Calculated properties

Zr-Nb-Ga compound ZrNbGa (I4/mmm, #139), (100)-oriented surface, 9.6 Å thick layer | GGA-PBEsol | density of states within about 0.2 eV of the Fermi level 1.036 states/eV per atom
MoVS3Se (Pm, #6), two-dimensional crystal, 1 monolayer | r2SCAN+D3(BJ) | density of states within about 0.2 eV of the Fermi level 0.556 states/eV per atom
V-Sn compound VSn (I4/mmm, #139) | GGA-PBEsol | density of states within about 0.2 eV of the Fermi level 0.742 states/eV per atom | mean Fermi velocity 3.093 10⁵ m/s
LaZnNiGe2 (I-4m2), (100) surface, 6.2 Å film | LDA (remark: doubtful) | density of states within about 0.2 eV of the Fermi level 0.639 states/eV per atom
TiV2Mo (F-43m), (110) surface, 8.6 Å film | HSE06 | density of states within about 0.2 eV of the Fermi level 0.994 states/eV per atom
Zr3FeN (Cmcm) | r²SCAN | density of states within about 0.2 eV of the Fermi level 0.597 states/eV per atom
Sc4Au2AgGa (R-3m), (11-20) surface, 7.1 Å film | r²SCAN | density of states within about 0.2 eV of the Fermi level 0.706 states/eV per atom
Zr-Ti-Cu compound Zr2TiCu, (110) slab, roughly 11 angstroms thick | HSE06 | density of states within about 0.2 eV of the Fermi level 0.867 states/eV per atom
TiNbSi4 (titanium niobium silicide) (C2/m, #12), (100)-oriented surface, 13.6 Å thick layer | GGA-PBEsol | density of states within about 0.2 eV of the Fermi level 0.574 states/eV per atom
Zr5Se4 (zirconium selenide) (I4/m, #87), (110)-oriented surface, 14.6 Å thick layer | r²SCAN | density of states within about 0.2 eV of the Fermi level 0.532 states/eV per atom
La-Au-In compound LaAu2In2 (I4/mmm, #139), (100)-oriented surface, 6.5 Å thick layer | vdW-DF2 | density of states within about 0.2 eV of the Fermi level 0.703 states/eV per atom
Sr-Sc-Zn compound SrSc4Zn5 (P4/mmm, #123), (101)-oriented surface, 10.0 Å thick layer | HSE06 | density of states within about 0.2 eV of the Fermi level 0.629 states/eV per atom
Nb3WMo2 (Imma), (001) surface, 20.3 Å film | SG4 | density of states within about 0.2 eV of the Fermi level 0.756 states/eV per atom
IrCoGe2 (iridium cobalt germanide) (P4/mmm, #123), (110)-oriented surface, 8.2 Å thick layer | vdW-DF2 | density of states within about 0.2 eV of the Fermi level 0.694 states/eV per atom | largest spin moment on one atom 0.000 μB
ZrWMoN2 (Cc), (010) surface, 5.2 Å film | r2SCAN+SOC | density of states within about 0.2 eV of the Fermi level 0.404 states/eV per atom
Au-Pb compound AuPb3 (I-42m, #121), (110)-oriented surface, 8.5 Å thick layer | HSE06 (remark: doubtful) | density of states within about 0.2 eV of the Fermi level 0.498 states/eV per atom